Simulation summary

Within r2SCAN, Rb2PdI6 (space group I4/m) is found to have a mean electron mass of 0.47 electron masses.

trigonal GaSrSiH (11-20) (space group #156) (8.3-Å-thick slab) was studied in HSE12, where its ionization potential equals 4.33 eV.

Sn substituting for In in Ti3InN (space group Pm-3m) (1 in 8) was studied in r2SCAN+rVV10 (remark: doubtful: the moment doesn't fit the electron count, so bands are partly filled on this k-mesh), where its net spin moment of the cell equals 1.797 μB and its largest spin moment on one atom equals 0.474 μB.

Within r2SCAN, tetragonal Ga2AuSc3 (space group #123) is found to have a lattice constant a of 3.378 Å, a lattice constant c of 9.986 Å, a density of 6.868 g/cm³, a mean distance to the nearest neighbour of 2.907 Å and a shortest distance between two atoms of 2.899 Å.

Within HSE06, Pt substituting for Pd in VPd3 (space group P63/mmc) (1 in 18) (remark: doubtful: the cells may be in different spin or electronic states, so their differences needn't come from the stated change) is found to have a density of states within about 0.4 eV of the Fermi level of 0.354 states/eV per atom, a spin polarisation near the Fermi level of 19.90 % and a largest spin moment on one atom of 2.029 μB.

Within r2SCAN, tetragonal In4AgAu (101) (space group #123) (7.6-Å-thick slab) is found to have a work function of 4.00 eV.

Within HSE06, the (100) surface of GaAlSb2 (space group Pca21) (15.0 Å film) is found to have a computed smallest direct gap of 0.806 eV.

Within MACE-MPA-0 (machine-learned potential), monoclinic Al5Ir2NiCo2 (space group #8) is found to have a transverse speed of sound in a polycrystal of 3.168 km/s and an elastic Debye temperature of 452.0 K.

rhombohedral ordered Mg0.5Hg0.5I (11-20) (space group #166) (6.1-Å-thick slab) was studied in optPBE-vdW, where its electron affinity equals 3.07 eV.

V_Au^0 (12-fold site) in tetragonal Ga2AgAu7Sb2 (space group #139) (pure-element reservoirs, 24-atom supercell) was studied in r2SCAN, where its defect formation energy equals 0.58 eV.

Within HSE06, V_Sr^0 (12-fold site) in monoclinic ordered Ba2.5Sr2.5Mg (space group #12) (36-atom supercell) is found to have a density of states within about 0.4 eV of the Fermi level of 1.163 states/eV per atom.

monoclinic CuNbTe2 (001) (space group #11) (6.9-Å-thick slab) was studied in MS-B86bl (remark: doubtful: it includes the strain energy of another functional's geometry), where its surface energy equals 0.44 J/m².

Within LDA, O_N in orthorhombic GaTi4N2 (space group #63) (12.5% O doping) is found to have a density of states within about 0.4 eV of the Fermi level of 0.497 states/eV per atom.

rhombohedral SnHf3S8 (space group #166) was studied in PET-MAD-S 1.6 (machine-learned potential), where its energy of mixing from SnS2 and HfS2 in the Fd-3m structure equals 23.99 meV/atom.

orthorhombic Al2BAs3 (100) (space group #44) (11.2-Å-thick slab) was studied in PBEsol+D3(BJ), where its electron affinity equals 4.40 eV.

Ca_Mg (14-fold site) in tetragonal AlAg4Mg3 (space group #139) (1 out of 15) was studied in PBEsol, where its substitution energy equals 0.38 eV.

A (010) film of yttrium orthoaluminate (YAlO3) (about 11 Å thick, orientation given in the ordered crystal's axes, with sulfur in place of the outermost oxygen) was studied in PBEsol, where its electron affinity equals 4.44 eV.

Within HSE06, a (110) film of Au2PtLa8 (about 10 Å thick, orientation given in the ordered crystal's axes, with yttrium in place of the outermost lanthanum) is found to have a density of states within about 0.2 eV of the Fermi level of 0.953 states/eV per atom.

Within HSE06, Cd substituting for Ag in AgIBr2 (space group C2/m) (1 in 8) is found to have a computed gap between filled and empty levels of 0.000 eV.

V_Ge^0 in monoclinic ZrSnGe2O7 (space group #5) (33-atom supercell) was studied in ωB97X, where its computed widest gap near the Fermi level equals 7.882 eV and its computed gap between filled and empty levels equals 7.882 eV.

Si_Sb (site 2 of 4) in a sheet of ordered Sb2Se1.5Te1.5 (1 out of 8) was studied in HSE06 (remark: doubtful), where its electron affinity equals 4.87 eV.

Within MACE-MPA-0 (machine-learned potential), cubic SnInZn (space group #216) (remark: without LO-TO splitting) is found to have a top optical phonon of 110 cm⁻¹.

monoclinic Ni8Co4Mn (100) (space group #12) (11.7-Å-thick slab) was studied in PBEsol, where its surface energy equals 2.95 J/m².

Within PET-OMAD-S (machine-learned potential), hexagonal SnRh2Y (space group #194) is found to have a volume of 18.9 Å³ per atom.